crystal, case, theory, remark, result
H₃PO₄-mediated hydrolytic cleavage of the Si–F bond of Si(OH)₃-F in water, "associative attack at 1 molar etchant, with 3 more water molecules included explicitly", ωB97M-V/SMD//B3LYP-D4, this method missed its lab check; the change with temperature is unreliable, "Gibbs energy barrier at 80 °C (largest rise from the reactants or any minimum reached first) 88.3 kJ/mol; log10 of the Eyring rate per bond in s⁻¹ (80 °C, 1 mol/L of etchant) -0.2; Gibbs energy barrier at 160 °C (largest rise from the reactants or any minimum reached first) 105.7 kJ/mol; log10 of the Eyring rate per bond in s⁻¹ (160 °C, 1 mol/L of etchant) 0.2"
aqueous cleavage of the Sb-O bond of Sb(OH)2-OSb(OH)2 (a cluster model of the native oxide of a III-V compound of Sb) by HF with H3O⁺, "associative reaction path, 1 M etchant as a preformed complex, 3 added explicit waters", ωB97M-V/SMD//B3LYP-D4, "this method missed its lab check; the change with temperature is unreliable; rough, as its top isn't a saddle", "Gibbs energy barrier at 80 °C (largest rise from the reactants or any minimum reached first) 28.5 kJ/mol; log10 of the Eyring rate per bond in s⁻¹ (80 °C, 1 mol/L of preassociated etchant) 8.6"
aqueous cleavage of the Si-Si bond of SiH(OH)-SiH2 in the ring SiH(OH)(SiH2)4 (a cluster model of amorphous silicon) by F⁻, "associative attack at 1 molar etchant, with 3 more water molecules included explicitly", ωB97M-V/SMD//B3LYP-D4, this method missed its lab check; the change with temperature is unreliable, "Gibbs energy barrier at 80 °C (largest rise from the reactants or any minimum reached first) 47.9 kJ/mol; log10 of the Eyring rate per bond in s⁻¹ (80 °C, 1 mol/L of etchant) 5.8"
the aqueous cleavage of the Si-Si bond of SiH2-SiH2 in the ring SiH2(SiH2)4 (a cluster model of amorphous silicon) by F⁻, "3 further explicit waters, etchant at 1 mol/L, associative path", ωB97M-V/SMD//B3LYP-D4, this method missed its lab check; the change with temperature is unreliable, "Gibbs energy barrier at 80 °C (largest rise from the reactants or any minimum reached first) 91.9 kJ/mol; log10 of the Eyring rate per bond in s⁻¹ (80 °C, 1 mol/L of etchant) -0.7"
the aqueous cleavage of the Si-O bond of SiF3-OB(OH)2 (a cluster model of borosilicate glass) by water (helped by H3PO4), "3 further explicit waters, etchant at 1 mol/L, associative path", ωB97M-V/SMD//B3LYP-D4, this method missed its lab check; the change with temperature is unreliable, "Gibbs energy barrier at 80 °C (largest rise from the reactants or any minimum reached first) 55.2 kJ/mol; log10 of the Eyring rate per bond in s⁻¹ (80 °C, 1 mol/L of etchant) 4.7; Gibbs energy barrier at 160 °C (largest rise from the reactants or any minimum reached first) 73.0 kJ/mol; log10 of the Eyring rate per bond in s⁻¹ (160 °C, 1 mol/L of etchant) 4.2"
the aqueous cleavage of the Si-N bond of Si(OH)3-NH2 (a cluster model of silicon nitride) by water (helped by NH3), "3 further explicit waters, etchant at 1 mol/L, associative path", ωB97M-V/SMD//B3LYP-D4, this method missed its lab check; the change with temperature is unreliable; ωB97M-V's Si-N barriers are far below those from measured etch rates, "Gibbs energy barrier at 80 °C (largest rise from the reactants or any minimum reached first) 54.2 kJ/mol; log10 of the Eyring rate per bond in s⁻¹ (80 °C, 1 mol/L of etchant) 4.8"
the aqueous cleavage of the Si-N bond of Si(OH)3-NHSiF3 (a cluster model of silicon nitride) by H3PO4, "3 further explicit waters, etchant at 1 mol/L, associative path", ωB97M-V/SMD//B3LYP-D4, this method missed its lab check; the change with temperature is unreliable; ωB97M-V's Si-N barriers are far below those from measured etch rates, "Gibbs energy barrier at 80 °C (largest rise from the reactants or any minimum reached first) 82.3 kJ/mol; log10 of the Eyring rate per bond in s⁻¹ (80 °C, 1 mol/L of etchant) 0.7; Gibbs energy barrier at 160 °C (largest rise from the reactants or any minimum reached first) 100.6 kJ/mol; log10 of the Eyring rate per bond in s⁻¹ (160 °C, 1 mol/L of etchant) 0.8"
H₃O⁺-promoted hydrolysis of the Si–N bond of the Si3N4 model cluster Si(NH₂)₂F-NHSiH₃ in water, "associative attack at 1 molar etchant, with 4 more water molecules included explicitly", ωB97M-V/SMD//B3LYP-D4, "this method missed its lab check; the change with temperature is unreliable; probably overstates the barrier, as another protonated group would leave first; ωB97M-V's Si-N barriers are far below those from measured etch rates", "Gibbs energy barrier at 80 °C (largest rise from the reactants or any minimum reached first) 33.7 kJ/mol; log10 of the Eyring rate per bond in s⁻¹ (80 °C, 1 mol/L of etchant) 7.9; Gibbs energy barrier at 160 °C (largest rise from the reactants or any minimum reached first) 38.1 kJ/mol; log10 of the Eyring rate per bond in s⁻¹ (160 °C, 1 mol/L of etchant) 8.4"
H₂PO₄⁻-mediated Ge–O bond scission in the GeO₂ model cluster Ge(OH)₃-OGe(OH)₃ in water, "associative attack at 1 molar etchant, with 3 more water molecules included explicitly", ωB97M-V/SMD//B3LYP-D4, this method missed its lab check; the change with temperature is unreliable, "Gibbs energy barrier at 80 °C (largest rise from the reactants or any minimum reached first) 37.4 kJ/mol; log10 of the Eyring rate per bond in s⁻¹ (80 °C, 1 mol/L of etchant) 7.3; Gibbs energy barrier at 160 °C (largest rise from the reactants or any minimum reached first) 56.4 kJ/mol; log10 of the Eyring rate per bond in s⁻¹ (160 °C, 1 mol/L of etchant) 6.2"
aqueous-phase HCl attack cleaving the Zr–N linkage of the ZrF₃-NHZr(OH)₃ cluster representing an oxidized zirconium nitride surface, "pathway with the new ligand coordinating to the metal first, 3 additional explicit waters, preformed etchant complex at 1 mol/L", ωB97M-V/SMD//B3LYP-D4, "this method missed its lab check; the change with temperature is unreliable; the metal has fewer neighbors than in many solids, so may react far more easily than its film; the metal may hold too few waters; ωB97M-V's barriers on metals are below measured ones; forms with a further bridge, which can be much lower, were left out", "Gibbs energy barrier at 80 °C (largest rise from the reactants or any minimum reached first) 63.4 kJ/mol; log10 of the Eyring rate per bond in s⁻¹ (80 °C, 1 mol/L of preassociated etchant) 3.5"
aqueous oxidation of the Si-Si bond of Si(SiH3)2(OH)-SiH3 (a cluster model of silicon) by peracetic acid with HF, "extra explicit H2O: 3, etchant: 1 M and preassociated, oxidation: multistep", ωB97M-V/SMD//B3LYP-D4, this method missed its lab check; the change with temperature is unreliable, "Gibbs energy barrier at 80 °C (largest rise from the reactants or any minimum reached first) 99.4 kJ/mol; log10 of the Eyring rate per bond in s⁻¹ (80 °C, 1 mol/L of preassociated etchant) -1.8"
F⁻-induced In–O bond scission in the In₂O₃ model cluster In(OH)F(H₂O)-OIn(OH)₂(H₂O) in water, "plus 3 explicit H2O, etchant conc. 1 M, route beginning with attachment of the incoming group to the metal", ωB97M-V/SMD//B3LYP-D4, "this method missed its lab check; the change with temperature is unreliable; rough, as its top isn't a saddle; the metal has fewer neighbors than in many solids, so may react far more easily than its film; the metal may hold too few waters; ωB97M-V's barriers on metals are below measured ones; forms with a further bridge, which can be much lower, were left out", "Gibbs energy barrier at 80 °C (largest rise from the reactants or any minimum reached first) 38.8 kJ/mol; log10 of the Eyring rate per bond in s⁻¹ (80 °C, 1 mol/L of etchant) 7.1"
Si–Si backbond rupture by HF₂⁻ in an aqueous medium at a Si(111) site modeled as a SiF-Si corner of a Si10 cage with H termination, "associative attack at 1 molar etchant, with 3 more water molecules included explicitly", ωB97M-V/SMD//B3LYP-D4, this method missed its lab check; the change with temperature is unreliable, "Gibbs energy barrier at 80 °C (largest rise from the reactants or any minimum reached first) 94.7 kJ/mol; log10 of the Eyring rate per bond in s⁻¹ (80 °C, 1 mol/L of etchant) -1.1"
breaking of the Si–C bond in SiF₃-CH(SiH₃)₂ (model cluster for SiC or SiCO) by aqueous HF, "associative attack at 1 molar etchant, with 3 more water molecules included explicitly", ωB97M-V/SMD//B3LYP-D4, this method missed its lab check; the change with temperature is unreliable, "Gibbs energy barrier at 80 °C (largest rise from the reactants or any minimum reached first) 158.9 kJ/mol; log10 of the Eyring rate per bond in s⁻¹ (80 °C, 1 mol/L of etchant) -10.6"
the aqueous cleavage of the Mo-O bond of MoO2(OH)-OMoO2OH (a cluster model of MoO3) by HCl, "3 further explicit waters, etchant at 1 mol/L, its parts already together, a path on which the metal first binds the new group", ωB97M-V/SMD//B3LYP-D4, "this method missed its lab check; the change with temperature is unreliable; the metal has fewer neighbors than in many solids, so may react far more easily than its film; the metal may hold too few waters; ωB97M-V's barriers on metals are below measured ones; forms with a further bridge, which can be much lower, were left out", "Gibbs energy barrier at 80 °C (largest rise from the reactants or any minimum reached first) 90.2 kJ/mol; log10 of the Eyring rate per bond in s⁻¹ (80 °C, 1 mol/L of preassociated etchant) -0.5"
water-induced Si–Cl scission in SiH₃-Cl under aqueous conditions, "extra explicit H2O: 3, medium: pure water, mechanism: associative", ωB97M-V/SMD//B3LYP-D4, this method missed its lab check; the change with temperature is unreliable, "Gibbs energy barrier at 80 °C (largest rise from the reactants or any minimum reached first) 29.8 kJ/mol; log10 of the Eyring rate per bond in s⁻¹ (80 °C, in pure water) 8.5; Gibbs energy barrier at 160 °C (largest rise from the reactants or any minimum reached first) 40.8 kJ/mol; log10 of the Eyring rate per bond in s⁻¹ (160 °C, in pure water) 8.0"